At the r2SCAN level, Ca2MnO3 (Immm, no. 71) (+1.2% uniaxial strain along [010]) shows a mean electron effective mass of 1.03 electron masses.
According to r2SCAN, Li2MgCdN2 (R3m, no. 160) has a formation energy of -0.45 eV per atom.